We ran PBEsol on P42/nmc tetragonal ZrO2, Mg on 6.25% of cation sites, compensating O vacancies on 3.12% of O sites (coherent with the (111) plane of the polar phase at 0% biaxial strain, in its own most stable orientation, one SQS supercell (Zr30Mg2O62)) (remark: not checked against measurements) and found that its shortest edge of the pseudocubic cell is 5.067 Å, its middle edge of the pseudocubic cell is 5.069 Å and its longest edge of the pseudocubic cell is 5.164 Å.
We ran ωB97M-V//r2SCAN+rVV10 on WF6 adsorbed on aminated monoclinic HfO2(001), with 3.8 bridging NH2 and 3.8 bridging OH per nm² (coverage 0.95 per nm², intact) (remark: not checked against measurements; the surface is metastable, as it has a lower form; at best metastable, as a reacted form is lower in r2SCAN+rVV10) and found that its adsorption energy (negative if bound) is -1.42 eV.
We ran PBEsol on cubic rocksalt (B1) Al0.75Sc0.25N with 8.33% lanthanum substitution on the cation sublattice (0 GPa, Al32Sc12La4N48 quasirandom supercell, single configuration) (remark: the same calculation in r2SCAN+rVV10 missed its lab check) and found that its energy relative to the wurtzite phase is 199.0 meV per formula unit.
When interstitial Au in diamond cubic Si [Fd-3m] (charge +1, no free-carrier scattering) is calculated with PBEsol (partly with r2SCAN force constants) + T-matrix and Boltzmann transport (remark: the same calculation in r2SCAN missed its lab check on dopants that give free carriers; from a small supercell, whose images affect the defect strongly; rough, as an atom is too loosely held to be harmonic), the lattice thermal conductivity at 300 K (1e17 defects/cm³) is 130 W/(m K), the lattice thermal conductivity at 300 K (1e18 defects/cm³) is 121 W/(m K), the lattice thermal conductivity at 300 K (1e19 defects/cm³) is 93.7 W/(m K) and the lattice thermal conductivity at 300 K (1e20 defects/cm³) is 43.5 W/(m K).
We ran HISS on oxygen-vacancy–nitrogen complex near the interface of an amorphous Al2O3 film on amorphous InGaZnO4 (1.2 Å from interface 1 on the amorphous Al2O3 side) (remark: one site in one model; the glass itself may hold the carrier; the same calculation in HSE06 missed its lab check) and found that its transition level above valence band of amorphous InGaZnO4 (0/-1) is 2.92 eV.
When a 7-layer stack of BN in Ab Bc Ca Ab Bc Ca Ab stacking (atomic planes listed from the bottom, A/B/C for anions and a/b/c for cations) is calculated with r2SCAN+rVV10 (remark: not checked against measurements), the valence band maximum relative to the vacuum above (at K) is -5.355 eV, the share of the valence band maximum on layer 1 from the bottom is 100 %, the share of the valence band maximum on layer 2 from the bottom is 0.00 %, the share of the valence band maximum on layer 3 from the bottom is 0.00 %, the share of the valence band maximum on layer 4 from the bottom is 0.00 % and the share of the valence band maximum on layer 5 from the bottom is 0.00 %.
We ran transition-state theory on optB88-vdW//r2SCAN+rVV10 on the reaction O-H* + HfCp(NMe2)3 → O-Hf(C5H5)(NMe2)2* + HNMe2 (HfCp(NMe2)3 = (cyclopentadienyl)tris(dimethylamido)hafnium) on amorphous MoO3 with 4.1 OH per nm² (a model of molybdenum's native oxide) (1.46 nm² cell, gas at 10 Pa) (remark: r2SCAN+rVV10 missed its lab check on sticking probabilities; an upper limit; no saddle was found; one patch of a glass that a learned potential made) and found that its log10 of the reaction probability per collision (250 °C) is 0.0.
We ran r²SCAN on NiSi (MnP-type), (110) twin boundary, Cl on Si site (area per solute atom of 0.68 nm²) (remark: not checked against measurements; the fracture surfaces are metastable) and found that its Rice-Wang change in the work of separation per solute atom (negative if embrittling) (solute at its most stable site on either fracture surface) is -3.75 eV, its change in the work of separation per area (solute at its most stable site on either fracture surface) is -0.88 J/m² and its free-surface segregation energy from a substitutional site in bulk NiSi (negative if bound) (solute at its most stable site on either fracture surface) is -4.23 eV.
When a shorted capacitor of tetragonal (P4mm) BaTiO3 (001) between SrO-ended SrVO3(001) electrodes (17 cation planes thick, ending in TiO2, cubic perovskite SrVO3 strained to fit the film, abrupt single-domain model, planes counted from the interface that the polarization points away from) is calculated with r2SCAN+rVV10 (remark: not checked against measurements), the out-of-plane polar cation-anion offset in cation plane 1 is 0.13 Å, the out-of-plane polar cation-anion offset in cation plane 2 is 0.09 Å, the out-of-plane polar cation-anion offset in cation plane 3 is 0.11 Å, the out-of-plane polar cation-anion offset in cation plane 4 is 0.09 Å, the out-of-plane polar cation-anion offset in cation plane 5 is 0.11 Å and the out-of-plane polar cation-anion offset in cation plane 6 is 0.09 Å.
We ran rev-vdW-DF2 on an ordered monolayer of the thiol C10H5F17S (R-SH → RS* + H*, R = 1H,1H,2H,2H-perfluorodecyl, H* on a surface anion) on bare wurtzite ZnO(10-10) (coverage 2.98 molecules nm⁻², 1 per surface cell) (remark: this kind of calculation missed its lab check) and found that its monolayer thickness (from the uncoated surface's top atom to the molecules', not counting H) is 12.5 Å.
When aqueous [MoO3(OH)]⁻ (tetrahedral, singlet) is calculated with B3LYP-D4/C-PCM with no outer waters, the bond length from Mo to oxo is 1.738 Å and the bond length from Mo to hydroxide is 1.916 Å.
We ran r2SCAN-D4//ωB97X-D3(BJ) on the gas-phase silylation TaI5 + Si2H6 → Ta(SiH3)I4 + SiH3I (remark: not checked against measurements) and found that its reaction enthalpy at 298 K is 29.2 kJ/mol.
When the reaction HfCl4 → HfCl3* + Cl* at a full inhibitor layer of methanethiol (bound by MeSH → CH3S* + ½ H2; 8.1 per nm²) on clean W(110) (1.48 nm² surface unit cell, gas-phase pressure of 10 Pa) is calculated with transition-state theory on r2SCAN+rVV10 (remark: not checked against measurements; a product has no bond to the surface, and might desorb; other bonds change too; the inhibitors move aside, over an unknown barrier; the product can fall back, so it assumes a further step that takes 1 s; with estimated vibrations), the log10 of the net rate per site in s⁻¹, ignoring competing reactions (150 °C) is -3.8, the log10 of the net rate per site in s⁻¹, ignoring competing reactions (250 °C) is -5.8 and the log10 of the net rate per site in s⁻¹, ignoring competing reactions (350 °C) is -7.1.
We ran scalar-relativistic r2SCAN on the S–V pair (neutral atoms, isolated) (lowest-energy electronic state found) and found that its energy of the next electron configuration found above the lowest (0.2 Å apart) is 0.09 eV, its energy of the next electron configuration found above the lowest (0.25 Å apart) is 0.13 eV, its energy of the next electron configuration found above the lowest (0.45 Å apart) is 0.26 eV, its energy of the next electron configuration found above the lowest (0.5 Å apart) is 0.70 eV, its energy of the next electron configuration found above the lowest (0.7 Å apart) is 0.38 eV and its energy of the next electron configuration found above the lowest (0.8 Å apart) is 0.32 eV.
When an N atom (bonded to C and N, and to Ru of the surface) of intact adsorbed 1,2,4-triazole on Ru(0001)-(1×1)-H with H in all fcc hollows (adsorbed at a surface density of 0.99 × 10¹⁴ per cm²) is calculated with r2SCAN ΔSCF on r2SCAN+rVV10 geometries (remark: its lab check passed, but had no case like this), the core-level N 1s binding energy (from the Fermi level, calibrated to one measured line) is 399.92 eV.
We ran LAK on r2SCAN geometries on an O atom (neighbours Ga at 1.91 Å (which has 5 O), In at 2.16 Å (4 O), In at 2.20 Å (5 O); 4.4 Å from the defect) at an O vacancy holding one H (charge 0; as H on metal; the missing O was bonded to 1 In, 1 Ga and 1 Zn; nearest metals Ga at 1.8 Å, Zn at 2.1 Å, In at 2.5 Å, Zn at 2.7 Å and Zn at 3.2 Å) in amorphous InGaZnO4 (remark: not checked against measurements; a learned potential made the glass; it may ionize in a larger cell; this form is never the stable one in HSE06) and found that its isotropic ¹⁷O hyperfine coupling is -55.7 MHz, its principal ¹⁷O hyperfine value (smallest in size) is -43.2 MHz, its principal ¹⁷O hyperfine value (middle in size) is -43.8 MHz and its principal ¹⁷O hyperfine value (largest in size) is -79.9 MHz.